## BaIrO$_6$Pd (P312, #149)
r²SCAN+SOC results
computed band gap: 0.43 eV

## MgCd3Se2Te2 (Cmm2)
GLLB-SC results
hole mass (harmonic mean over directions): 0.320 m_e

## HfI$_6$Ru (P$\bar{3}$1m, #162), -1.5% biaxial strain in the (0001) plane
PET-MAD-S 1.6+D3(BJ) (machine-learned potential) results
remark: without LO-TO splitting
top optical phonon: 199 cm-1

## tetragonal barium peroxide, -0.75% uniaxial strain along [110]
r²SCAN+D4 results
computed band gap: 2.75 eV

## BiEu$_2$Na$_3$S$_6$ (C2/m, #12)
DFT-r2SCAN results
energy of formation: -1.52 eV/atom

## Nb2OsNiSn2 (I-42d)
PET-OMat-S (machine-learned potential) results
elastic constant C44: 58.32 GPa
Poisson's ratio (Hill average): 0.330
longitudinal speed of sound in a polycrystal: 5.002 km/s
transverse speed of sound in a polycrystal: 2.518 km/s
elastic Debye temperature: 312.7 K

## Sc2TiNbO7 (Cm)
DFT-PBEsol results
energy of formation: -3.15 eV/atom

## MgNb$_2$Ni$_3$ (P4/mmm, #123), -0.8% biaxial strain in the (001) plane
DFT-PBEsol results
remark: without LO-TO splitting
top optical phonon: 291 cm-1

## Al$_3$CuTi$_2$ (R$\bar{3}$m, #166), +2.25% biaxial strain in the (11-20) plane
TM results
volume: 15.4 Å³/atom

## Si$_2$TaTi (Amm2, #38)
PET-MAD-S 1.6 (machine-learned potential) results
remark: without LO-TO splitting
top optical phonon: 468 cm-1

## L12 PtNi3 (Pm-3m), -2% biaxial strain in the (110) plane
MEAM (force field) results
lowest optical phonon at the zone centre (negative if imaginary): 159.8 cm⁻¹

## Al$_2$Ga$_2$S$_7$Sr$_2$Te (Cm, #8)
DFT-r2SCAN results
highest zone-centre vibration of the computed cell: 465.1 cm⁻¹
energy of mixing from SrGaAlTe4 and SrGaAlS4 in the P4/nbm structure: 22.19 meV/atom

## Ti3Au2NiGaAl2 (Amm2)
DFT (LDA) results
remark: doubtful: it includes the strain energy of another functional's geometry
energy of formation: -0.55 eV/atom

## AlRh$_2$Zn (Fm$\bar{3}$m, #225)
SOGGA11 results
remark: without LO-TO splitting
top optical phonon: 272 cm-1

## Pt2Mo-type MoNi$_2$, -3% biaxial strain in the (001) plane
DFT-r2SCAN results
longest distance from Mo to its first shell of neighbours: 2.579 Å
strain normal to the (001) plane: 2.751 %

## Sc$_3$Zr (Pmm2, #25)
HISS+SOC results
computed band gap: 0.00 eV